[r2SCAN meta-GGA] IrO2 deposited on Si(111): interface energy E_int = -5.72 J/m2
[DD-r²SCANH] boron carbide (B4C) (space group P-1): lowest direct band-to-band transition energy minus band gap in DD-r2SCANH = 0.04 eV
[r2SCAN meta-GGA] CaF2-type nickel disilicide: formation energy from the elements = -0.35 eV/atom [experiment: formation enthalpy = -20.7 kcal/mol (CaF2 type)]
[r²SCAN+rVV10] Hf(0001) deposited on cubic perovskite-type KMgF3(110): vertical distance across the interface = 1.42 Å